| Crystal | Space group | Theory | Calculated bandgap energy [eV] |
|---|---|---|---|
| NaTl2RuF6 | Fm-3m, no. 225 | HSE06 | 2.7 |